We ran B2GP-PLYP-D3(BJ)//ωB97X-D3(BJ) on the gas-phase ion-pair formation e⁻ + ZnEt2(thf) → ZnEt(thf)⁺ + C2H5⁻ + e⁻ (thf: tetrahydrofuran) (remark: not checked against measurements) and found that its minimum energy thermochemically required for the reaction at 0 K is 7.97 eV.

When the reaction Cl(g) + H* → HCl(g) (abstraction by a radical) at a surface Si atom that is rebonded to a step on H-terminated Si(001)-(2×1) with rebonded SB steps (slab model with a 4.73 nm² lateral cell) is calculated with r²SCAN+rVV10 (remark: not checked against measurements; the path is probably at a poor site), the net reaction energy including product desorption, from separated reactants to separated products is -1.10 eV, the reaction energy ΔE, separated reactants → adsorbed products (before desorption) is -1.31 eV and the desorption energy of the volatile product is 0.22 eV.

We ran r²SCAN+rVV10 on one Ne atom in a-SiC:H with 42 at.% H (modeled as Si<sub>40</sub>C<sub>44</sub>H<sub>60</sub>) (most favorable site in one cell, center to nearest glass atom 2.37 Å before insertion, shortest contact after insertion 2.42 Å for Ne–H) (remark: not checked against measurements; the glass is a bond-switching model) and found that its binding energy of the dissolved species in the host (free gas as zero, negative if bound) is -0.13 eV and its zero-point vibrational energy (ZPVE) correction to the solution energy is 0.02 eV.

When HfBr4 adsorbed on α-cristobalite SiO2(101) with 2.4 OSiMe3 and 2.4 OH per nm² (coverage 0.61 per nm², intact) is calculated with RPBE-D3//r²SCAN+rVV10 (remark: not checked against measurements; distant slab atoms move, so it may depend on the cell's size; one of several forms of this termination), the adsorption energy, negative when adsorption is favourable is -0.49 eV.

We ran scalar-relativistic Hartree-Fock on the B–Ar pair (neutral atoms, isolated) (lowest state found, impact parameter b = 0, vs. E<sub>cm</sub>) (remark: not checked against measurements) and found that its internuclear separation at closest approach for E = 1 eV is 2.160 Å, its internuclear separation at closest approach for E = 3 eV is 1.681 Å, its internuclear separation at closest approach for E = 10 eV is 1.272 Å, its internuclear separation at closest approach for E = 30 eV is 1.006 Å, its internuclear separation at closest approach for E = 100 eV is 0.736 Å and its internuclear separation at closest approach for E = 300 eV is 0.4844 Å.

When the gas-phase formation of Ga(CH<sub>3</sub>)<sub>2</sub>Cl and SiCl<sub>3</sub>CH<sub>3</sub> from Ga(CH<sub>3</sub>)<sub>3</sub> and SiCl<sub>4</sub> via ligand exchange is calculated with ωB97M-V//ωB97X-D3(BJ), the Eckart κ(T) for the highest transition state at T = 100 °C is 1, the Eckart κ(T) for the highest transition state at T = 200 °C is 1, the Eckart κ(T) for the highest transition state at T = 300 °C is 1 and the Eckart κ(T) for the highest transition state at T = 400 °C is 1.

We ran r²SCAN on a Ga atom (bonded to 4 O; 4.00 Å from the defect) at interstitial H (charge +1; as a hydroxyl; nearest metals Ga at 2.3 Å, In at 2.8 Å, In at 2.9 Å, In at 3.2 Å and In at 3.3 Å) in low-density a-InGaZnO<sub>4</sub> (ρ = 5.53 g/cm³) (remark: such values missed their lab check; a learned potential made the glass) and found that its C_Q(⁷¹Ga) is 18.0 MHz and its electric field gradient asymmetry parameter is 0.12.

We ran r²SCAN on an O atom (bonded to 3 In; 3.58 Å from the defect) at an O vacancy holding one H (charge +1; as H on metal; the missing O was bonded to 3 In and 1 Zn; nearest metals In at 1.9 Å, In at 2.2 Å, In at 2.3 Å, Ga at 3.5 Å and Zn at 3.5 Å) in In-Ga-Zn oxide (amorphous, 2:1:1 metal atomic ratio) (remark: such values missed their lab check; a learned potential made the glass; includes a lasting rearrangement of the glass) and found that its nuclear quadrupole coupling constant C_Q of ¹⁷O is 3.47 MHz and its electric field gradient asymmetry parameter is 0.30.

When the first intermediate in the aqueous cleavage of the Zr-O bond of Zr(OH)3-OSi(OH)3 (a cluster model of a silicate of Zr) by HCl (3 further explicit waters, etchant at 1 mol/L, its parts already together, a path on which the metal first binds the new group; at this point: with the bond whole and a new group other than water on the metal) is calculated with B3LYP-D4/C-PCM, the Zr-O bond distance (bond to the leaving group) is 2.017 Å, the Zr-Cl bond length (entering group) is 2.577 Å and the bond angle between the newly attached and departing groups is 158 degrees.

We ran RPBE//r²SCAN+rVV10 on the reaction AsH* → As* + H* (decomposition of an adsorbed fragment; the group's H moves to a surface Si atom that is two bonds from its site) bridging the two atoms of one dimer (Si and Si) on otherwise adsorbate-free Si(001)-(2×1) (slab model with a 2.36 nm² lateral cell) (remark: r2SCAN+rVV10 missed its lab check on barriers; a spin crossing wasn't calculated; the path was followed in a higher electronic state) and found that its activation barrier is 0.73 eV.

We ran ωB97M-V//ωB97X-D3(BJ) on gaseous WCl3(OH) (name: trichloro(hydroxo)tungsten) and found that its E(cation, optimized) − E(cation, neutral geometry) is -0.48 eV and its anion energy change on optimisation from the neutral molecule's geometry is -1.03 eV.

We ran scalar-relativistic Hartree-Fock on the Xe–Ba pair (neutral atoms, isolated) (lowest state found, impact parameter b = 0, vs. E<sub>cm</sub>) (remark: not checked against measurements) and found that its internuclear separation at closest approach for E = 1 eV is 3.086 Å, its internuclear separation at closest approach for E = 3 eV is 2.636 Å, its internuclear separation at closest approach for E = 10 eV is 2.201 Å, its internuclear separation at closest approach for E = 30 eV is 1.819 Å, its internuclear separation at closest approach for E = 100 eV is 1.403 Å and its internuclear separation at closest approach for E = 300 eV is 1.058 Å.

When an unsupported 0.24-nm-thick nanosheet with (100) faces, made of PtAl (P2<sub>1</sub>3) (2 atomic planes, Al/Pt-terminated top and bottom, each cut 0.92 Å above the next Al/Pt plane, 300 K, J ∥ higher-σ in-plane <100> axis) is calculated with PBEsol on rescaled r²SCAN geometries (remark: not checked against measurements), the width-normalized ballistic conductance at ΔE<sub>F</sub> = -0.2 eV is 4.08 G₀/nm, the width-normalized ballistic conductance at ΔE<sub>F</sub> = -0.1 eV is 4.20 G₀/nm, the width-normalized ballistic conductance at ΔE<sub>F</sub> = +0.1 eV is 3.69 G₀/nm and the width-normalized ballistic conductance at ΔE<sub>F</sub> = +0.2 eV is 3.46 G₀/nm.

When the gas-phase dissociation PH2(OH) → PH(OH) + H is calculated with r²SCAN-D4//ωB97X-D3(BJ) (remark: not checked against measurements), the bond cleavage energy at 0 K is 3.10 eV.

We ran r²SCAN-D4//ωB97X-D3(BJ) on the gas-phase dissociative electron attachment e⁻ + Si(vinyl)Cl → SiCl + C2H3⁻ (remark: not checked against measurements) and found that its minimum energy thermochemically required for the reaction at 0 K is 2.89 eV.

When InSe monolayer, free-standing, with one top-side Se point vacancy and one K atom is calculated with rev-vdW-DF2 on r²SCAN+rVV10 geometries (remark: the same calculation in r2SCAN+rVV10 missed its lab check), the binding energy at the most stable site, relative to the free atom (positive = bound) is 2.23 eV, the transition-state energy for penetration relative to the free atom is 0.87 eV, the energy relative to an adatom on the pristine sheet at its deepest site is -0.51 eV and the energy at the top of the pass-through path measured from the adatom state on the pristine monolayer is 2.59 eV.